Calculated properties

According to RPBE, Co2NiSi6 (Immm) (remark: doubtful: it includes the strain energy of another functional's geometry) has a formation energy per atom of -0.40 eV per atom.
At the PBE+D3(BJ) level, BiVSe4 (P21/m) (started as P21/m) shows a formation energy per atom of -0.27 eV per atom.
At the PBEsol level, WP (P6_3mc) shows a formation energy per atom of 0.07 eV per atom.
At the SevenNet-l3i5 (machine-learned potential) level, LiCo2Tl (P6_3/mmc) shows a formation energy per atom of 0.27 eV per atom.
According to PBEsol, CaTi2S4 (P2/m) has a formation energy per atom of -1.67 eV per atom.
At the PBE level, NaGaSe2 (I-42d) shows a formation energy per atom of -0.86 eV per atom.
At the PBE level, GaAlO3 (R-3) shows a formation energy per atom of -2.37 eV per atom.
At the rVV10 level, ScBAl2N4 (P-42m) (remark: doubtful: it includes the strain energy of another functional's geometry) shows a formation energy per atom of -1.12 eV per atom.
At the PET-OMat-S (machine-learned potential) level, CrTiCN (Pmmm) shows a formation energy per atom of -0.68 eV per atom.
At the PBE+D3(BJ) level, Li2Ag4S3 (P-3m1) shows a formation energy per atom of -0.33 eV per atom.
According to r²SCAN+rVV10, Ti2CS2 (I4/mmm) has a formation energy per atom of -0.96 eV per atom.
In experiments on GeO2 (P42/mnm), the formation enthalpy is -580.2 kJ/mol (crII, 298.15 K). According to rVV10, rutile GeO2 (P42/mnm) (remark: doubtful: it includes the strain energy of another functional's geometry) has a formation energy per atom of -1.72 eV per atom.
At the SevenNet-0 (machine-learned potential) level, Sr2Zn3As2O2 (I4/mmm) shows a formation energy per atom of -1.31 eV per atom.
According to LDA, YSc2B3N6 (C2) (remark: doubtful: it includes the strain energy of another functional's geometry) has a formation energy per atom of -1.32 eV per atom.
At the r²SCAN+rVV10 level, In4Se3S (P3m1) shows a formation energy per atom of -0.67 eV per atom.
According to PET-OMAD-S (machine-learned potential), Sn5Si3 (P3m1) has a formation energy per atom of 0.17 eV per atom.
In the lab, ZnCr2O4 (Fd-3m) shows a formation enthalpy of -1548.1 kJ/mol (298 K). At the r2SCAN level, ZnCr2O4 (I41/amd) (remark: doubtful: it includes the strain energy of another functional's geometry) shows a formation energy per atom of -2.28 eV per atom.
According to MACE-MPA-0 (machine-learned potential), NaSr2O6Cl (Fm-3m) has a formation energy per atom of -1.21 eV per atom.
According to SevenNet-l3i5 (machine-learned potential), Ge7Si5 (P3m1) has a formation energy per atom of 0.03 eV per atom.
At the SevenNet-l3i5 (machine-learned potential) level, Nb4AlN3 (P63/mmc) shows a formation energy per atom of -0.78 eV per atom.
At the PBE+D3(BJ) level, K2AuP (Cmcm) shows a formation energy per atom of -0.51 eV per atom.
According to PBE+D3(BJ), Hg3SSeTe (P3m1) (remark: doubtful: it includes the strain energy of another functional's geometry) has a formation energy per atom of -0.12 eV per atom.
At the PET-OMat-S+D3(BJ) (machine-learned potential) level, Cu2PbGeSe4 (I-4) shows a formation energy per atom of -0.15 eV per atom.
At the PBE level, ZrFe4Al8 (I4/mmm) shows a formation energy per atom of -0.43 eV per atom.